{"formula": "monoclinic MgBe2SeS2", "sg": "Cc", "xc": "SG4", "mean atomic volume [Å^3/atom]": 17.5}
{"formula": "tetragonal LaRuSn", "sg": "P4/nmm", "xc": "HSE12s", "DOS within ~0.2 eV of EF [states/eV per atom]": 0.837}
{"formula": "Hf3RuZn2", "sg": "P4/mmm", "xc": "PET-OMAD-S (machine-learned potential)", "elastic stiffness coefficient c44 [GPa]": 76.06, "isotropic Poisson ratio (VRH)": 0.319, "polycrystalline P-wave velocity [km s⁻¹]": 4.100, "transverse sound velocity vt of the polycrystalline aggregate [km s⁻¹]": 2.114, "ΘD (elastic) [K]": 273.2}
{"formula": "tetragonal BaRh2B2", "sg": "I4/mmm", "xc": "OFR2", "remark": "doubtful: it includes the strain energy of another functional's geometry", "ΔHf [eV per atom]": -0.56}
{"formula": "orthorhombic Cs3TaO2S2", "sg": "Imm2", "case": "under 1 GPa pressure", "xc": "PBEsol", "mean atomic volume [Å^3/atom]": 31.0}
{"formula": "Ag2Au3Zn", "sg": "P4/mmm", "xc": "r2SCAN", "remark": "without LO-TO splitting", "highest-frequency Γ mode without LO–TO splitting [cm-1]": 171}
{"formula": "infinite-layer CaFeO2", "sg": "P4/mmm", "xc": "OFR2", "net magnetization [μB/atom]": 0.74}
{"formula": "orthorhombic Lu4S3O4", "sg": "Amm2", "xc": "PBEsol", "calculated Eg^dir [eV]": 1.726}
{"formula": "tetragonal Sc2ZrZnN", "sg": "P4/mmm", "xc": "PBEsol", "lowest q = 0 optical phonon frequency ν_opt (minus sign if imaginary) [cm-1]": 134.3}
{"formula": "tetragonal K2MgGeSe4", "sg": "I-42m", "xc": "vdW-DF2", "mean atomic volume [Å^3/atom]": 29.6}
{"formula": "Mg2Zn4Se5Te", "sg": "P3m1", "xc": "r2SCAN+SOC", "ΔHf [eV per atom]": -0.97}
{"formula": "trigonal Sn2SiS3Se3", "sg": "P3m1", "case": "in the unit cell of Sn2GeS3Se3", "xc": "r2SCAN+D3(BJ)", "remark": "without LO-TO splitting", "highest-frequency Γ mode without LO–TO splitting [cm-1]": 450}
{"formula": "cubic NbRh", "sg": "Pm-3m", "xc": "HSE06", "ΔHf [eV per atom]": -0.24}
{"formula": "trigonal CaIrRhO6", "sg": "P312", "xc": "MACE-MPA-0 (machine-learned potential)", "elastic stiffness coefficient c44 [GPa]": 31.10, "isotropic Poisson ratio (VRH)": 0.327, "polycrystalline P-wave velocity [km s⁻¹]": 4.878, "transverse sound velocity vt of the polycrystalline aggregate [km s⁻¹]": 2.471, "ΘD (elastic) [K]": 346.9}
{"formula": "KNaCdS2", "sg": "P2/c", "xc": "r2SCAN+rVV10", "remark": "doubtful: it includes the strain energy of another functional's geometry", "ΔHf [eV per atom]": -1.01}
{"formula": "hexagonal Ti2Zn", "sg": "P-62m", "xc": "PBEsol", "DOS within ~0.2 eV of EF [states/eV per atom]": 1.383, "intraband plasma frequency ωp (isotropic average) [eV]": 2.728, "ωp (basal plane) [eV]": 2.900, "bare c-axis plasma frequency ωp,c [eV]": 2.346, "ρ0λ averaged over transport directions [10⁻¹⁶ Ω m²]": 12.75, "resistivity–mean free path product in the basal plane [10⁻¹⁶ Ω m²]": 11.62}
{"formula": "orthorhombic CdSnGeO4", "sg": "Pmc21", "xc": "r2SCAN0", "calculated energy gap [eV]": 2.19}
{"formula": "Ba4SeTe3", "sg": "Pmmm", "case": "-1.6% biaxial strain in the (001) plane", "xc": "LDA", "strain energy Es [meV/atom]": 4.866, "direction-averaged in-plane stress σip (positive for tension) [GPa]": -1.169}
{"formula": "cubic HfIn6", "sg": "Fm-3m", "xc": "r2SCAN+D3(BJ)-ATM", "mean atomic volume [Å^3/atom]": 24.7}
{"formula": "cubic In3BN4", "sg": "P-43m", "case": "under 3 GPa pressure", "xc": "r2SCAN", "mean atomic volume [Å^3/atom]": 12.3}
{"formula": "orthorhombic ordered BeTe0.75Se0.25", "sg": "Amm2", "case": "+3% (010) biaxial strain", "xc": "PBEsol", "lowest q = 0 optical phonon frequency ν_opt (minus sign if imaginary) [cm-1]": 28.30}
{"formula": "trigonal Si3C", "sg": "P3m1", "case": "under 10 GPa pressure", "xc": "PBEsol", "mean atomic volume [Å^3/atom]": 13.2}
{"formula": "cubic Cu3AsS4", "sg": "P-43m", "case": "+0.8% (001) biaxial strain", "xc": "PET-OMAD-S (machine-learned potential)", "lowest q = 0 optical phonon frequency ν_opt (minus sign if imaginary) [cm-1]": 73.35}
{"formula": "orthorhombic ordered Hf0.5Ti0.5C", "sg": "Pmmn", "xc": "HSE06", "calculated energy gap [eV]": 0.00}
{"formula": "tetragonal AlB3N4", "sg": "P-4m2", "case": "under 6 GPa pressure", "xc": "PBEsol", "mean atomic volume [Å^3/atom]": 6.8}
{"formula": "ZnAg", "sg": "R-3m", "case": "on the lattice of AuAg", "xc": "HISS", "DOS within ~0.2 eV of EF [states/eV per atom]": 0.242, "⟨vF⟩ [10⁵ m/s]": 14.11}
{"formula": "tetragonal Mg2GeSiN4", "sg": "I-4", "xc": "PET-OMat-S (machine-learned potential)", "Voigt–Reuss–Hill shear modulus [GPa]": 87.79, "Young's modulus (Voigt–Reuss–Hill average) [GPa]": 221.6, "elastic stiffness coefficient c11 [GPa]": 265.6, "elastic stiffness coefficient c12 [GPa]": 87.47, "elastic stiffness coefficient c13 [GPa]": 131.6, "elastic stiffness coefficient c33 [GPa]": 176.1}
{"formula": "rhombohedral SnHfO3", "sg": "R3m", "xc": "PBEsol", "mean atomic volume [Å^3/atom]": 14.1}
{"formula": "PdPt3B2", "sg": "Pm", "xc": "LDA", "DOS within ~0.4 eV of EF [states/eV per atom]": 0.276}
{"formula": "hexagonal AgCu6In", "sg": "P-6m2", "xc": "r2SCAN", "ΔHf [eV per atom]": 0.04}
{"formula": "tetragonal BaHfPb2O6", "sg": "P4mm", "xc": "r2SCAN", "mean atomic volume [Å^3/atom]": 15.0}
{"formula": "monoclinic PtAu3", "sg": "C2/m", "case": "-1.2% (001) biaxial strain", "xc": "r2SCAN", "length of lattice vector a [Å]": 9.391, "cell length b [Å]": 2.904, "unit-cell parameter c [Å]": 5.014, "ρ_calc [g/cc]": 19.38, "average distance from each atom to its closest neighbor [Å]": 2.833, "shortest bond length from Pt to its first coordination sphere [Å]": 2.833}